According to DFT (r2SCAN), Al1 Co2 Ni1 (space group F-43m) has a ρ of 7.49 g/cc, a formation energy ΔEcp relative to the most competing phases of 105 meV/atom, a cohesive energy of 4.66 eV/atom and a density of states at the Fermi level of 1.24 per eV per atom.
At the r2SCAN+U+rVV10 level, NaMnRuBr6 (space group P312) shows a ρ of 4.50 g/cc and a formation energy ΔEcp relative to the most competing phases of 42 meV/atom.
At the DFT (r2SCAN) level, Na2CaC4 (space group P-4m2) shows a ρ of 1.31 g/cc and a formation energy ΔEcp relative to the most competing phases of 301 meV/atom.
At the DFT (r2SCAN) level, SrMn3CuAs3 (space group Pmm2) shows a ρ of 5.59 g/cc, a cohesive energy of 3.62 eV/atom and a density of states at the Fermi level of 0.103 per eV per atom.
According to DFT (r2SCAN), La3 Si1 Sn2 (space group Pnma) has a ρ of 6.27 g/cc, a formation energy ΔEcp relative to the most competing phases of 36 meV/atom, a cohesive energy of 4.68 eV/atom and a density of states at the Fermi level of 0.61 per eV per atom.
According to DFT (r2SCAN), Ce2 O2 S1 (space group P-3m1) has a ρ of 6.01 g/cc, a formation energy ΔEcp relative to the most competing phases of -102 meV/atom and a cohesive energy of 6.70 eV/atom. Measurements on Ce2 O2 S1 (P-3m1) find a density of 5990 kg/m³.
At the DFT-PBE level, Cs1 S3 Ta1 (space group P63mc) shows a ρ of 4.55 g/cc, a formation energy ΔEcp relative to the most competing phases of -19 meV/atom and a cohesive energy of 4.77 eV/atom.
At the DFT (r2SCAN) level, ordered Cs0.5Li0.5AsO3 (space group C2) shows a ρ of 3.54 g/cc and a cohesive energy of 4.12 eV/atom.
According to DFT (r2SCAN), Ce1 Ir1 Os1 (space group Imma) has a ρ of 15.86 g/cc, a formation energy ΔEcp relative to the most competing phases of 48 meV/atom, a cohesive energy of 6.93 eV/atom and a density of states at the Fermi level of 1.27 per eV per atom.
At the r2SCAN+U level, MnF2 (space group Pa-3) shows a ρ of 4.28 g/cc and a formation energy ΔEcp relative to the most competing phases of 8 meV/atom. When MnF2 (P42/mnm) is measured, the density is 3.98 g/cm³ (given as specific gravity).
At the DFT (r2SCAN) level, Cu1 La1 Sn2 (space group P4/nmm) shows a ρ of 7.18 g/cc, a formation energy ΔEcp relative to the most competing phases of 102 meV/atom, a cohesive energy of 4.08 eV/atom and a density of states at the Fermi level of 0.60 per eV per atom.
According to r2SCAN+U, Cr1 O1 (space group R-3m) has a ρ of 4.91 g/cc and a formation energy ΔEcp relative to the most competing phases of 124 meV/atom.
According to DFT-PBE, B2 C1 Np1 (space group R-3m) has a ρ of 10.22 g/cc, a formation energy ΔEcp relative to the most competing phases of 32 meV/atom, a cohesive energy of 6.67 eV/atom and a density of states at the Fermi level of 1.10 per eV per atom.
At the r2SCAN+rVV10 level, Nb1 O4 Si1 (space group I41/amd) shows a ρ of 4.83 g/cc, a formation energy ΔEcp relative to the most competing phases of 87 meV/atom and a cohesive energy of 6.69 eV/atom.
According to r2SCAN+U, Ba6Ni2O9 (space group I4/m) has a ρ of 5.94 g/cc and a formation energy ΔEcp relative to the most competing phases of 18 meV/atom.
According to DFT (r2SCAN), H6 Na2 Pd1 (space group Fm-3m) has a ρ of 2.74 g/cc, a formation energy ΔEcp relative to the most competing phases of 0 meV/atom and a cohesive energy of 2.50 eV/atom.
According to r2SCAN+rVV10, Hf7 N4 O8 (space group P-1) has a ρ of 10.54 g/cc, a formation energy ΔEcp relative to the most competing phases of 41 meV/atom and a cohesive energy of 7.79 eV/atom.
According to r2SCAN+rVV10, Al3 O14 Pb3 Sb1 Si2 (space group P321) has a ρ of 6.19 g/cc, a formation energy ΔEcp relative to the most competing phases of -1 meV/atom and a cohesive energy of 5.70 eV/atom.
At the DFT (r2SCAN) level, O6 Os1 Re1 (space group P4/mmm) shows a ρ of 7.51 g/cc, a formation energy ΔEcp relative to the most competing phases of -22 meV/atom, a cohesive energy of 5.52 eV/atom and a density of states at the Fermi level of 0.20 per eV per atom.
At the r2SCAN+rVV10 level, Cd1 K4 P2 (space group R-3m) shows a ρ of 2.22 g/cc, a formation energy ΔEcp relative to the most competing phases of -46 meV/atom and a cohesive energy of 2.19 eV/atom.
At the DFT (r2SCAN) level, Rb2PdP2 (space group Cmcm) shows a ρ of 3.89 g/cc and a cohesive energy of 3.10 eV/atom.
According to DFT-PBE, Pt5 Sn1 (space group P-3m1) has a ρ of 18.49 g/cc, a cohesive energy of 5.36 eV/atom and a density of states at the Fermi level of 1.09 per eV per atom.
At the r2SCAN+D4 level, Ac1 La1 Mo2 N6 (space group Pmc21) shows a ρ of 8.01 g/cc.
According to DFT-PBE, B2 Fe2 Sc1 (space group I4/mmm) has a ρ of 5.68 g/cc, a formation energy ΔEcp relative to the most competing phases of -6 meV/atom, a cohesive energy of 5.83 eV/atom and a density of states at the Fermi level of 0.53 per eV per atom.
According to DFT (r2SCAN), alpha-MgSO4 has a ρ of 3.02 g/cc and a cohesive energy of 4.79 eV/atom. In the lab, MgSO4 (Cmcm) shows a density of 2.96 g/cm³ (orthorhombic). In the lab, MgSO4 (phase not stated) shows a cohesive energy of 2708.1 kJ/mol (298.15 K, atomisation enthalpy at 298 K).
At the r2SCAN+U level, Co1 Li1 O8 S2 (space group P-4) shows a ρ of 2.45 g/cc and a formation energy ΔEcp relative to the most competing phases of 64 meV/atom.
According to DFT-PBE, V6O13 (space group C2/m) has a ρ of 3.86 g/cc, a formation energy ΔEcp relative to the most competing phases of -22 meV/atom, a cohesive energy of 6.19 eV/atom and a density of states at the Fermi level of 0.37 per eV per atom. As measured, it has a density of 3.92 g/cm³.
At the optB86b-vdW level, I1 Ir1 Se1 (space group Pnma) (no spin) shows a ρ of 8.80 g/cc.
At the DFT-PBE level, Ca3 Ga4 Ni4 (space group I-43m) shows a ρ of 5.18 g/cc, a formation energy ΔEcp relative to the most competing phases of -59 meV/atom, a cohesive energy of 3.69 eV/atom and a density of states at the Fermi level of 0.42 per eV per atom.
At the DFT-PBEsol level, O12 Pb2 Th5 (space group C2/m) shows a ρ of 9.58 g/cc.
According to DFT (r2SCAN), cubic perovskite KVF3 has a ρ of 3.47 g/cc, a formation energy ΔEcp relative to the most competing phases of -22 meV/atom and a cohesive energy of 4.73 eV/atom.
At the DFT-PBE level, H3 Ni1 Tb1 (space group Cmcm) shows a ρ of 7.73 g/cc, a formation energy ΔEcp relative to the most competing phases of -11 meV/atom and a density of states at the Fermi level of 0.42 per eV per atom.